When a Ga atom (bonded to 3 O at 1.85 to 1.88 Å and 1 N at 1.96 Å; bonded to the added N; 0.3 Å into the amorphous InGaZn4O7 from the interface) at an O vacancy with added N (charge +2; spin moment 1 μB; 0.6 Å into the amorphous HfO2 from the interface) in a stack of amorphous InGaZn4O7 with an amorphous HfO2 overlayer is calculated with r2SCAN ΔSCF on HSE06 geometries (remark: atoms' shifts narrowly missed their lab check; one small model of the interface; the mean of any spin-split line; includes a wider rearrangement of the stack), the Ga 2p BE shift (reference: mean peak position inside the amorphous InGaZn4O7, defect absent) is 0.04 eV.